According to r²SCAN+rVV10, the band of the antisymmetric N-C stretch of CH3 bonded to N (mixed with the antisymmetric Si-O stretch of O bonded to two Si; the lower in wavenumber of 2 such; one mode per cell) at the reacting site after the step O-H* + SiMe2(NMe2)2 → O-SiMe(NMe2)2* + CH4 on amorphous SiO2 with 4.1 OH per nm² (1.5 nm² cell) (remark: such values missed their lab check in r2SCAN+rVV10; one small patch, and a learned potential made the glass; the product may have lower forms) has a vibrational frequency in the harmonic approximation of 1143 cm⁻¹.